First-principles data

compound & space group & system & theory & remark & result \\
\hline
InAg2MgF7 weberite & - & Al-for-In substitution (Al_In), 1 in 4 & r2SCAN+D3(BJ)-ATM & - & calculated largest eigenvalue gap in the neighborhood of the Fermi level 1.860 eV; calculated gap between the highest occupied and lowest unoccupied levels 1.860 eV \\
Y2Ba2Ge2O & #139 & (100) facet, 7.0 Å film & r2SCAN & - & WF 2.9 eV \\
A15 AuTi3 & - & Fe-for-Ti substitution (Fe_Ti), 1 in 24 & HSE06 & - & electron spin polarization in an energy window around EF -6.95 %; total spin moment ms of the cell 2.457 μB; largest single-site spin moment (m_max) 3.261 μB \\
CaScSe2 & P4/nmm & neutral Se vacancy (next to 5 Ca and 1 Sc), 32-atom cell & HSE06 & - & N(E) within ~0.4 eV of EF 0.317 states/eV per atom \\
chromium titanium zirconium nitride (CrTi2ZrN4) & #123 & - & PBEsol & - & N(E) within ~0.4 eV of EF 0.428 states/eV per atom; electron spin polarization in an energy window around EF 3.99 %; largest single-site spin moment (m_max) 2.252 μB \\
Rh-Pt-Al compound Rh4PtAl5 & #123 & - & WC & doubtful: it includes the strain energy of another functional's geometry & enthalpy of formation -1.0 eV atom⁻¹ \\
hafnium arsenide (Hf2As) & #157 & - & r2SCAN & - & N(E) within ~0.4 eV of EF 0.689 states/eV per atom \\
SrAl2As2 & P63/mmc & (11-20) surface, 4.0 Å film & GW (G0W0@r2SCAN) & - & calculated Eg (direct) 2.101 eV \\